We ran r2SCAN molecular dynamics on one impact of a neutral 50 eV Ar atom on F/Si(100) at a coverage of 13.5 atoms/nm² (starting from the clean p(2×2) buckled-dimer surface) (normally incident, aim offset 0.1 Å from the highest Si atom, line passing F (0.8 Å above the top) at 1.30 Å and F (0.6 Å above the top) at 1.50 Å, slab 0 K, depth origin at the host's highest atom, increasing downward, negative above) (remark: one trajectory, not a mean) and found that its kinetic energy of the projectile (at 0.8 fs) is 50.03 eV, its kinetic energy of the projectile (at 5 fs) is 49.85 eV, its kinetic energy of the projectile (at 9.2 fs) is 48.09 eV, its kinetic energy of the projectile (at 13.6 fs) is 39.44 eV, its kinetic energy of the projectile (at 19 fs) is 10.06 eV and its kinetic energy of the projectile (at 20.2 fs) is 5.27 eV. When one impact of a neutral 25 eV Ar atom on β-Si3N4(0001) (clean, reconstructed surface) (θ = 0° from the surface normal, impact parameter b = 0.67 Å (N, depth 0.5 Å) and 1.64 Å (Si, depth 0.9 Å), T_slab = 0 K, depth = 0 at the topmost host atom, negative above) is calculated with r2SCAN molecular dynamics (remark: one trajectory, not a mean), the kinetic energy of the projectile (at 42 fs) is 5.51 eV, the kinetic energy of the projectile (at 55.1 fs) is 4.16 eV, the kinetic energy of the projectile (at 116.8 fs) is 0.75 eV, the kinetic energy of the projectile (at 167.3 fs) is 2.20 eV, the kinetic energy of the projectile (at 220.2 fs) is 3.44 eV and the kinetic energy of the projectile (at 253.4 fs) is 3.45 eV. We ran r2SCAN molecular dynamics on one impact of a neutral 25 eV Ar atom on aminated monoclinic HfO2(001), with 3.8 bridging NH2 and 3.8 bridging OH per nm², after adding 3.8 HF per nm² (incident along the normal, on a line that passes 0.12 Å from F 0.3 Å above the top and 1.94 Å from Hf 0.8 Å below the top, slab at 0 K, depths below the host's highest atom, negative above it) (remark: the total energy wasn't well conserved; one trajectory, not a mean) and found that its kinetic energy of the projectile (at 1.2 fs) is 25.03 eV, its kinetic energy of the projectile (at 7.1 fs) is 25.01 eV, its kinetic energy of the projectile (at 13 fs) is 24.39 eV, its kinetic energy of the projectile (at 19 fs) is 19.25 eV, its kinetic energy of the projectile (at 22.7 fs) is 11.51 eV and its kinetic energy of the projectile (at 29.2 fs) is 3.15 eV. We ran r2SCAN molecular dynamics on one impact of a neutral 50 eV Ar atom on isolated graphene monolayer (incidence angle 55° from the surface normal, impact parameters 1.92 and 1.27 Å to two top-layer C atoms, slab at 0 K, depth measured from the topmost host atom, positive inward) (remark: one trajectory, not a mean) and found that its kinetic energy of the projectile (at 0.8 fs) is 50.03 eV, its kinetic energy of the projectile (at 5 fs) is 49.98 eV, its kinetic energy of the projectile (at 9.2 fs) is 49.74 eV, its kinetic energy of the projectile (at 13.4 fs) is 48.86 eV, its kinetic energy of the projectile (at 17.6 fs) is 46.29 eV and its kinetic energy of the projectile (at 21.9 fs) is 41.70 eV.